According to r2SCAN meta-GGA, hexagonal gadolinium zinc germanide GdZnGe [P63/mmc] has a Bader partial charge averaged over Gd sites of 1.53 e, a Bader partial charge averaged over Zn sites of -0.31 e and a Bader partial charge averaged over Ge sites of -1.22 e.